Zr3TiZn4 [P4/mmm]
functional: r2SCAN meta-GGA
bulk modulus B0: 113 GPa